Simulation summary

DFT-r2SCAN predicts that the (111) CTB in tetragonal AlTi (space group P4/mmm) (ε⊥ = −3% (tension positive), energies as enthalpies at the resulting constant normal stress) (remark: rough) has an expansion normal to the fault plane of -0.02 Å.
DFT-r2SCAN predicts that the (10-10) IDB* in hexagonal GaN (space group P63mc) (electron concentration 10×10²⁰ cm⁻³) has an expansion normal to the fault plane of 0.046 Å.
DFT-r2SCAN gives the inversion domain boundary of Holt's type on (10-10) in AlN (space group P63mc) (after sliding sideways from the ideal structure) an expansion normal to the fault plane of 0.203 Å.
DFT-r2SCAN predicts that the intrinsic stacking fault (ISF) on (111) in cubic GaAs (space group F-43m) (electron concentration 2×10²⁰ cm⁻³) has an expansion normal to the fault plane of 0.024 Å.
DFT-r2SCAN gives the (10-10) IDB* in hexagonal InN (space group P63mc) (2% biaxial compressive strain in the plane) an expansion normal to the fault plane of 0.067 Å.
DFT-r2SCAN predicts that the (111) superlattice extrinsic stacking fault in cubic GaNi3 (space group Pm-3m) (two neighbouring planes each slipped by 1/3[-1-12]) (remark: rough) has an expansion normal to the fault plane of -0.03 Å.
DFT-r2SCAN gives the I2 stacking fault on (0001) in a random hcp Ru0.833Ta0.167 alloy (without segregation) (remark: rough) a dilation normal to the fault plane of 0.05 Å.
DFT-r2SCAN gives the antiphase boundary on (110) in BN (space group F-43m) (after sliding sideways from the ideal structure, with 2×10²⁰ free electrons per cm³) an expansion normal to the fault plane of 0.072 Å.
DFT-r2SCAN gives the APB on (110) in cubic BeCu (space group Pm-3m) (R = 1/2[1-11]) (remark: rough) an expansion normal to the fault plane of 0.06 Å.
DFT-r2SCAN gives the APB on (110) in cubic InP (space group F-43m) (translated parallel to the fault from the ideal position, stretched 2% along both in-plane axes) an expansion normal to the fault plane of 0.015 Å.
DFT-r2SCAN predicts that the APB on (110) in cubic ZnTe (space group F-43m) (hole-doped to 2×10²⁰ free carriers/cm³, after lateral sliding from ideal registry) has an expansion normal to the fault plane of 0.108 Å.
DFT-r2SCAN predicts that the APB on (110) in cubic ZnS (space group F-43m) (translated parallel to the fault from the ideal position, 2×10²⁰ conduction electrons per cm³) has an expansion normal to the fault plane of 0.126 Å.